harmonic transition-state theory on RPBE//rev-vdW-DF2 gives Si$_2$H$_6$* → SiH$_3$SiH$_2$* + H* on Mo(321) already carrying 7.2 × 10¹⁴ Cl adatoms/cm² (slab cell with a surface area of 1.11 nm²) (remark: the layer rearranges into a higher form than its reference, and a lower one may exist) a base-10 logarithm of the reaction probability per incident gas molecule at 300 °C, if not blocked by the layer of -11.4.
harmonic transition-state theory on optB88-vdW//rev-vdW-DF2 predicts that the reaction HCOOH* → CHOH* + O* on Ru(10-15) precovered with 1.8 acac per nm² (1.69 nm² cell, acac: acetylacetonate) (remark: the same calculation in rev-vdW-DF2 missed its lab check on clean surfaces' barriers; the barrier may be far too high, as the path may not begin at the reactant's lowest pose; the barrier may be too low, as DFT didn't follow the whole path; any barrier to entering the layer is left out) has a base-10 logarithm of the reaction probability per incident gas molecule at 300 °C, if not blocked by the layer of 0.0.
harmonic transition-state theory on optB88-vdW//rev-vdW-DF2 predicts that CH$_3$OH* → CH$_3$O* + H* on Rh(111) with 1.3 hfac ligands per nm² preadsorbed (1.57 nm² cell, hfac: hexafluoroacetylacetonate) (remark: the same calculation in rev-vdW-DF2 missed its lab check on clean surfaces' barriers; the barrier may be too high, as the path starts above the reactants' lowest state; any barrier to entering the layer is left out) has a base-10 logarithm of the reaction probability per incident gas molecule at 300 °C, if not blocked by the layer of -2.9.
harmonic transition-state theory on RPBE//rev-vdW-DF2 gives the reaction Al(CH3)2Cl* → Al(CH3)Cl* + CH3* on Al-terminated RuAl(100) precovered with 2.5 (EtCp) per nm² (slab cell with a surface area of 1.61 nm²) (remark: the barrier may be too high, as the path starts above the reactants' lowest state; the saddle has no imaginary mode on a rigid slab; the layer rearranges into a higher form than its reference, and a lower one may exist; the search may have missed a lower arrangement of the layer; may be too fast, as any rise to the separated fragments isn't counted) a base-10 logarithm of the reaction probability per incident gas molecule at 300 °C, if not blocked by the layer of -26.5.
harmonic transition-state theory on RPBE//rev-vdW-DF2 gives Si$_2$Cl$_6$* scission to SiCl$_2$SiCl$_3$* + Cl* over Ni-terminated δ-phase Ni$_2$Si (100) (lattice axes b < a < c) carrying 1.9 preadsorbed PF$_3$ per nm² (slab cell with a surface area of 1.05 nm²) (remark: any barrier to entering the layer is left out; may be too fast, as any rise to the separated fragments isn't counted) a base-10 logarithm of the reaction probability per incident gas molecule at 300 °C, if not blocked by the layer of -18.8.
harmonic transition-state theory on RPBE//rev-vdW-DF2 predicts that the reaction Ni(iPr-amd)2* → Ni(CH3CH(CH3)NC(CH2)NCH(CH3)CH3)(iPr-amd)* + H* on Ni/Si-terminated NiSi(111) precovered with 3.9 I per nm² (1.54 nm² cell, iPr-amd: N,N'-diisopropylacetamidinate) (remark: the barrier may be too high, as the path starts above the reactants' lowest state; may be too fast, as any rise to the separated fragments isn't counted) has a base-10 logarithm of the reaction probability per incident gas molecule at 300 °C, if not blocked by the layer of -26.9.
harmonic transition-state theory on optB88-vdW//rev-vdW-DF2 predicts that the reaction AlI3* → AlI2* + I* on Al/Sc-terminated Al3Sc(111) precovered with 3.0 (Cp) per nm² (2.03 nm² cell) (remark: the same calculation in rev-vdW-DF2 missed its lab check on clean surfaces' barriers; may include a further rebuilding of the surface; any barrier to entering the layer is left out; may be too fast, as any rise to the separated fragments isn't counted) has a base-10 logarithm of the reaction probability per incident gas molecule at 300 °C, if not blocked by the layer of 0.0.
harmonic transition-state theory on r2SCAN+rVV10//rev-vdW-DF2 gives the reaction CoCp(CO)2* → CoCp(CO)* + CO* on Co/Si-terminated CoSi(100) precovered with 6.4 Cl per nm² (slab cell with a surface area of 1.56 nm²) (remark: the same calculation in rev-vdW-DF2 missed its lab check on clean surfaces' barriers; the barrier may be too high, as the path starts above the reactants' lowest state; any barrier to entering the layer is left out; the slab's lower magnetic state isn't used; may be too fast, as any rise to the separated fragments isn't counted) a base-10 logarithm of the reaction probability per incident gas molecule at 300 °C, if not blocked by the layer of -1.2.